{"formula": "orthorhombic Y5Rh2Pt", "sg": "Fmmm", "case": "V_Pt[0], 32-site supercell, all Δμ = 0 relative to the elemental phases", "xc": "rev-vdW-DF2", "remark": "doubtful: it includes the strain energy of another functional's geometry", "defect formation enthalpy ΔHf [eV]": 3.6}
{"formula": "YCu2Sb2S2O4", "sg": "I4/mmm", "case": "neutral Sb-on-Cu antisite, 44-atom cell, from the pure elements", "xc": "r2SCAN+D3(BJ)", "defect formation enthalpy ΔHf [eV]": 1.6}